Crystal & Symmetry & Case & Method & Remark & Result \\
\hline
AgIn4 & I4/m & (110) surface, 14.6 Å film & HSE & doubtful: the k-mesh, or the interpolation on it, may be too coarse & density of states within about 0.2 eV of the Fermi energy 0.404 states/eV per atom \\
rhombohedral BiFeO3 & R3c, no. 161 & Cr(Bi), 1 in 8 & GGA-PBEsol & - & total magnetic moment per cell 3 μB; maximum local spin moment 3.517 μB \\
hexagonal K2Mo3As3 & P-6m2, no. 187 & As(Mo)[0] (site 1 of 2), 32-atom cell, from the pure elements & r²SCAN & - & defect formation enthalpy ΔH_f 1.4 eV \\
monoclinic SiS2 & P21/c, no. 14 & - & HSEsol & - & calculated band gap 4.0 eV \\
TiMoGe2Si2 & F222 & - & LDA & - & calculated band gap 0.0 eV \\
In2Ga4Te5Se & Cm & - & PET-OMAD-S+D3(BJ) (machine-learned potential) & - & VRH shear modulus G 18.94 GPa; Young's modulus (Voigt–Reuss–Hill average) 47.36 GPa; polycrystalline Poisson's ratio ν (Hill average) 0.250 \\
rhombohedral InS & R-3m, no. 166 & nanosheet, 2 layers & HSE06+D3 & - & electron band mass 0.22 m₀ \\
orthorhombic Y3Sc4N7 & Immm, no. 71 & C(N) (site 3 of 4), 1 in 14 & LDA & doubtful & total magnetic moment per cell 0.480 μB; maximum local spin moment 0.122 μB \\